Q: What does DFT-r2SCAN give for Ti₃Zn₃C(110) surface (Fd-3m, cubic)?
A: The r²SCAN adsorption energy E_ads of molecularly adsorbed H₂ is -0.32 eV.

Q: What does DFT-r2SCAN give for Sc₂BiTe(10-10) surface (P6₃/mmc, hexagonal)?
A: The E_surf is 0.63 J/m2.